Simulation summary

According to DFT-r2SCAN, the Mn2Te3O8(111) surface (space group C2/c, no. 15) has a H2O adsorption energy at a metal or metalloid cation site of -0.84 eV, a CO adsorption energy at a metal or metalloid cation site of -0.40 eV and a ΔΔE_ads(CO − H2O) at a metal/metalloid ion site of 0.44 eV.
At the DFT-r2SCAN level, the Sr4LaO(BO3)3(010) surface (space group Cm, no. 8) (on: cation) (remark: with the H2O split) shows a H2O adsorption energy at a metal or metalloid cation site of -3.49 eV.
At the r2SCAN+U with 0 eV on V level, the (100) surface of IrV3O9 (space group C2/c) (on: cation, u: V 0) shows a H2O adsorption energy at a metal or metalloid cation site of -1.24 eV, a NH3 adsorption energy at a metal or metalloid cation site of -1.30 eV and a ΔΔE_ads(H2O − NH3) at a metal/metalloid ion site of 0.06 eV.
At the r2SCAN+U level, the NbWO5(100) surface (space group C2/c, no. 15) shows a H2O adsorption energy at a metal or metalloid cation site of -1.18 eV, a CO adsorption energy at a metal or metalloid cation site of -0.51 eV and a ΔΔE_ads(CO − H2O) at a metal/metalloid ion site of 0.68 eV.
According to r2SCAN+U, the FeO(212) surface (space group C2/c, no. 15) (on: cation) (remark: with the H2O split) has a H2O adsorption energy at a metal or metalloid cation site of -1.83 eV and a ΔΔE_ads(CO − H2O) at a metal/metalloid ion site of 0.86 eV.
At the DFT-r2SCAN level, the Ba5SrO6(131) surface (space group C2/m, no. 12) (remark: with the H2O split) shows a H2O adsorption energy at a metal or metalloid cation site of -1.67 eV.
At the DFT-r2SCAN level, the (010) surface of NiWO4 (space group P2/c) (on: cation) shows a H2O adsorption energy at a metal or metalloid cation site of -0.98 eV, a NH3 adsorption energy at a metal or metalloid cation site of -1.24 eV and a ΔΔE_ads(H2O − NH3) at a metal/metalloid ion site of 0.26 eV.
At the r2SCAN+U level, the (110) surface of TaMo2O6 (space group P42nm) (remark: with the H2O split) shows a H2O adsorption energy at a metal or metalloid cation site of -1.46 eV and a ΔΔE_ads(H2O − NH3) at a metal/metalloid ion site of 0.07 eV.
At the r2SCAN+U level, the Mn2V3O8(100) surface (space group C2/m, no. 12) shows a H2O adsorption energy at a metal or metalloid cation site of -0.97 eV, a NH3 adsorption energy at a metal or metalloid cation site of -1.14 eV and a ΔΔE_ads(H2O − NH3) at a metal/metalloid ion site of 0.17 eV.
According to r2SCAN+U with 1 eV on Fe, the FeTi2O5(110) surface (space group Cmcm, no. 63) (on: cation, u: Fe 1) (remark: with the H2O split) has a H2O adsorption energy at a metal or metalloid cation site of -1.04 eV and a ΔΔE_ads(CO − H2O) at a metal/metalloid ion site of 0.61 eV.
According to DFT-r2SCAN, the (0001) surface of La4Ti3O12 (space group R-3) has a H2O adsorption energy at a metal or metalloid cation site of -0.92 eV, a CO adsorption energy at a metal or metalloid cation site of -0.32 eV and a ΔΔE_ads(CO − H2O) at a metal/metalloid ion site of 0.60 eV.
At the r2SCAN+U level, the (100) surface of Sr5Mn5O13 (space group P4/m) (on: cation) (remark: with the H2O split) shows a H2O adsorption energy at a metal or metalloid cation site of -1.55 eV and a ΔΔE_ads(CO − H2O) at a metal/metalloid ion site of 1.18 eV.
At the r2SCAN+U level, the TiV2O4(310) surface (space group Fd-3m, no. 227) (remark: with the H2O split) shows a H2O adsorption energy at a metal or metalloid cation site of -2.77 eV and a ΔΔE_ads(H2O − NH3) at a metal/metalloid ion site of -1.33 eV.
According to r2SCAN+U, the In3VO6(111) surface (space group Ia-3, no. 206) (on: cation) (remark: with the H2O split) has a H2O adsorption energy at a metal or metalloid cation site of -1.17 eV.
At the r2SCAN+U level, the Mo2O3(0001) surface (space group R-3c, no. 167) (on: cation) shows a H2O adsorption energy at a metal or metalloid cation site of -0.89 eV, a NH3 adsorption energy at a metal or metalloid cation site of -0.98 eV and a ΔΔE_ads(H2O − NH3) at a metal/metalloid ion site of 0.09 eV.
According to r2SCAN+U, the LiGe2VO6(110) surface (space group P2_1/c, no. 14) has a H2O adsorption energy at a metal or metalloid cation site of -1.10 eV, a NH3 adsorption energy at a metal or metalloid cation site of -1.22 eV and a ΔΔE_ads(H2O − NH3) at a metal/metalloid ion site of 0.12 eV.
At the r2SCAN+U level, the Fe7Ti3O15(001) surface (space group P-1, no. 2) (on: cation) (remark: with the H2O split) shows a H2O adsorption energy at a metal or metalloid cation site of -1.22 eV and a ΔΔE_ads(CO − H2O) at a metal/metalloid ion site of 0.68 eV.
At the r2SCAN+U level, the Y3VO6(01-12) surface (space group R-3, no. 148) (on: cation) (remark: with the H2O split) shows a H2O adsorption energy at a metal or metalloid cation site of -2.88 eV and a ΔΔE_ads(CO − H2O) at a metal/metalloid ion site of 2.21 eV.
According to DFT-r2SCAN, the HgTeO3(10-1) surface (space group P-1, no. 2) has a H2O adsorption energy at a metal or metalloid cation site of -0.48 eV, a NH3 adsorption energy at a metal or metalloid cation site of -0.54 eV and a ΔΔE_ads(H2O − NH3) at a metal/metalloid ion site of 0.05 eV.
At the DFT-r2SCAN level, the (021) surface of BaAs2O6 (space group C2/c) shows a H2O adsorption energy at a metal or metalloid cation site of -0.89 eV, a NH3 adsorption energy at a metal or metalloid cation site of -0.76 eV and a ΔΔE_ads(H2O − NH3) at a metal/metalloid ion site of -0.12 eV.
At the DFT-r2SCAN level, the ScCrO3(121) surface (space group Pnma, no. 62) (remark: with the H2O split) shows a H2O adsorption energy at a metal or metalloid cation site of -2.05 eV and a ΔΔE_ads(H2O − NH3) at a metal/metalloid ion site of -0.45 eV.
At the r2SCAN+U level, the MgMnHf2O6(10-11) surface (space group R3, no. 146) (remark: with the H2O split) shows a H2O adsorption energy at a metal or metalloid cation site of -2.32 eV.